DFT results

Within r²SCAN+rVV10 on rescaled rev-vdW-DF2 geometries, a single Nb_Al defect in the first atomic layer of CoAl(110) (Al/Co termination) (remark: the same calculation in rev-vdW-DF2 missed its lab check on pure metals; the slab may have a lower magnetic state) is found to have a substitution energy (Nb taken from solid Nb, Al returned to solid Al) of 0.68 eV and a segregation energy (from the like site 4.1 Å deep, negative if this site is favored) of -0.49 eV. Within BEEF-vdW on rescaled rev-vdW-DF2 geometries, a single Mo_Al defect in the first atomic layer of RuAl(110) (Al/Ru termination) (remark: the same calculation in rev-vdW-DF2 missed its lab check on pure metals) is found to have a substitution energy (Mo taken from solid Mo, Al returned to solid Al) of 1.12 eV and a segregation energy (from the like site 4.2 Å deep, negative if this site is favored) of 0.47 eV. Ir substituting for one Cu atom at a depth of 1.2 Å in Cu(110) was studied in BEEF-vdW on rescaled rev-vdW-DF2 geometries (remark: the same calculation in rev-vdW-DF2 missed its lab check on pure metals), where its substitution energy (Ir taken from solid Ir, Cu returned to solid Cu) equals 0.31 eV and its segregation energy (from the like site 3.7 Å deep, negative if this site is favored) equals 0.11 eV. Within RPBE on rescaled rev-vdW-DF2 geometries, a single Mg-for-Mo substitution 4.6 Å deep in the Mo/Si-terminated (110) slab of tetragonal MoSi2 (remark: the same calculation in rev-vdW-DF2 missed its lab check on pure metals) is found to have a substitution energy (Mg taken from solid Mg, Mo returned to solid Mo) of 3.18 eV. Within rev-vdW-DF2, Si/Ti-terminated TiSi(210) with one Ti atom 0.4 Å below the surface replaced by Ga (b shortest, a longest axis (b < c < a)) (remark: this method missed its lab check on pure metals) is found to have a substitution energy (Ga taken from gaseous GaH3 minus 3/2 H2, Ti returned to solid Ti) of 0.01 eV and a segregation energy (from the like site 5.1 Å deep, negative if this site is favored) of -2.04 eV. silver replacing one titanium atom 4.6 Å below the C54 TiSi2(131) surface terminated by silicon and titanium (axes chosen so that a < b < c) was studied in r²SCAN+rVV10 on rescaled rev-vdW-DF2 geometries (remark: the same calculation in rev-vdW-DF2 missed its lab check on pure metals), where its substitution energy (Ag taken from solid Ag, Ti returned to solid Ti) equals 3.28 eV. Sc in place of one Si atom in the top plane of the Si-terminated MnP-type RhSi(011) surface (axes b < a < c) was studied in BEEF-vdW on rescaled rev-vdW-DF2 geometries (remark: the same calculation in rev-vdW-DF2 missed its lab check on pure metals), where its substitution energy (Sc taken from solid Sc, Si returned to solid Si) equals -0.37 eV and its segregation energy (from the like site 4.2 Å deep, negative if this site is favored) equals -1.30 eV. Al/Ni-terminated NiAl(110) with one Ni atom 0.2 Å below the surface replaced by Pd was studied in BEEF-vdW on rescaled rev-vdW-DF2 geometries (remark: the same calculation in rev-vdW-DF2 missed its lab check on pure metals), where its substitution energy (Pd taken from solid Pd, Ni returned to ferromagnetic solid Ni) equals -0.64 eV and its segregation energy (from the like site 4.2 Å deep, negative if this site is favored) equals -0.54 eV.